First-principles data

Task: estimate the r2SCAN meta-GGA result for polar orthorhombic (Pca21) ZrO2 with Gd on 12.5% of the cation sites and F on 6.25% of the anion sites (stress-free, one quasi-random Zr28Gd4O60F4 cell, uniform polarization reversal with oxygen crossing the cation planes, through Pbcm) (remark: the same calculation in r2SCAN+rVV10 missed its lab check; real films switch at far lower fields).
Answer: homogeneous-switching coercive field from the path's steepest slope, forward 14.1 MV/cm and theoretical intrinsic coercivity from the steepest slope of the polarization-reversal path, backward 14.1 MV/cm

Q: What does HSE06 hybrid DFT give for a Si vacancy near the HfSiO₄/Si(001) interface (Si region, 4.6 Å from its upper (001) boundary with HfSiO₄ (interface no. 1), 4 Si in the site's first coordination shell) (remark: one site in one model)?
A: The net magnetic moment (spin only) in charge state 0 is 0.00 μB and the R_min(Si-Si) across the vacancy (charge 0) is 2.69 Å.

Task: estimate the PBE0-D3(BJ)//ωB97X-D3(BJ) result for the gas-phase dissociative ionization e⁻ + TeCl(NEt2) → Te(NEt2)⁺ + Cl + 2 e⁻ (remark: not checked against measurements; a ground state's spin is unsure).
Answer: thermochemical onset at 0 K 10.01 eV

Q: What does transition-state theory on RPBE//r2SCAN+rVV10 give for the reaction AsH2* → AsH* + H* (decomposition of an adsorbed fragment; the group's H moves to a surface P atom that is three or more bonds from its site, and its As atom bonds to a surface P atom that is three or more bonds from its site) at two bonded surface atoms (Ga-AsH2 and P-H) on otherwise clean GaP(110) (1.25 nm² cell) (remark: r2SCAN+rVV10 missed its lab check on barriers; the saddle may be that of another motion)?
A: The decimal log of the per-second rate constant for surmounting the reaction barrier at 400 °C is 2.0, the decimal log of the per-second rate constant for surmounting the reaction barrier at 550 °C is 4.0 and the decimal log of the per-second rate constant for surmounting the reaction barrier at 700 °C is 5.4.

Task: estimate the ωB97X-D3(BJ) result for the gas-phase protolysis TiCpCl3 + N2H4 → Ti(NH2NH)CpCl2 + HCl.
Answer: Ti-N distance (new bond, first product) 1.85 Å, Mayer bond index for the Ti-N bond formed in the first product 1.51, Ti Hirshfeld charge (first product) 0.35 e, distance between the newly bonded H and Cl atoms in the second product 1.28 Å and Mayer's bond order for the new hydrogen-chlorine bond in the second-listed product 0.99

Task: estimate the HSE06-D3(BJ)//r2SCAN+rVV10 result for the etch step (*N)Si(OH)3 + H2O(g) + H2O(g) → *NH + H2O(g) + Si(OH)4(g) (H2O breaking the last Si-N back bond, with a second H2O as the proton's relay; once the site has reacted with 2 H2O) on β-Si₃N₄(0001) with NH₂ and NH coverages of 6.0 and 6.0 nm⁻² (lateral cell size: 1.50 nm²) (remark: r2SCAN+rVV10 missed its lab check on barriers).
Answer: forward barrier from the adsorbed state 1.97 eV, transition-state energy relative to the separated reactants 0.76 eV and reverse activation barrier with respect to the adsorbed final state 2.26 eV

Q: What does r2SCAN meta-GGA give for an O atom (bonded to 1 Ga and 2 Zn; 2.41 Å from the defect) at interstitial H (charge -1; as H on metal; nearest metals Zn at 1.6 Å, Zn at 1.7 Å, Zn at 2.8 Å, Ga at 3.0 Å and Zn at 3.1 Å) in gallium zinc oxide (amorphous, 2 Ga per 1 Zn) (remark: not checked against measurements; a learned potential made the glass; usually not the lowest form at this charge; without the cell's charged background, about 0.2 eV higher per unit of positive charge; with the core hole its sign may differ)?
A: The initial-state O 1s binding energy relative to the average for oxygen in the defect-free film is -0.26 eV and the O 1s binding energy shift without final-state effects, relative to the same atom in the absence of the defect is -0.25 eV.

Q: What does rev-vdW-DF2 on r2SCAN+rVV10 geometries give for one Sc adatom on free-standing monolayer h-BN with a four-atom hole (one N and its three neighbours) whose 6 rim atoms each carry one H (remark: the same calculation in r2SCAN+rVV10 missed its lab check)?
A: The transition-state energy for penetration relative to the free atom is 0.15 eV and the relative energy of the pass-through transition state (zero: adatom on pristine sheet) is 0.69 eV.